InGa<sub>3</sub>Al<sub>2</sub>P<sub>6</sub> in R3, No. 146, +1% [1-100] uniaxial strain / DFT-PBEsol / hole mass (harmonic mean over directions) 0.292 m_e / energy relative to the unstrained cell 0.750 meV/atom / uniaxial stress, positive in tension 1.200 GPa
CsLaTi<sub>2</sub>S<sub>6</sub> in P-6m2, No. 187, 3 GPa / DFT (LDA) / calculated band gap 0.00 eV